r²SCAN gives ordered ZnSe0.2Te0.8 in I-4m2 a formation energy from the elements of -0.61 eV per atom.
HSE06 gives Ga3Al3Sb2PAs3 in Cm (uniaxially strained by +3% along [100]) a volume of 24.7 Å³/atom.
r²SCAN predicts that Al4CO4 in Cmc21 (uniaxially strained by -1% along [100]) has an optical transition energy (median) of 9.808 eV, a total energy per atom referenced to zero strain of 0.929 meV per atom and a σ_uniaxial (tensile > 0) of -2.326 GPa.
PBE0 predicts that orthorhombic perovskite SrZrO3 in Pnma (biaxial ε_∥ = +3%, (100) plane) has a theoretical minimum direct energy gap of 5.733 eV.
r²SCAN gives RbIrF6 in R-3m (at the lattice parameters of KIrF6) a highest spin moment of any atom of 1.319 Bohr magnetons.
MACE-MPA-0 (machine-learned potential) predicts that Sc3S in Cmcm (uniaxially strained by +1.5% along [010]) has a volume of 20.4 Å³/atom.
LDA predicts that HfW2O8 in P-3m1 has a theoretical energy band gap of 3.52 eV.
PBEsol+DMFT gives RhPtAgAl in F-43m (at 5 GPa) a theoretical energy band gap of 0.00 eV.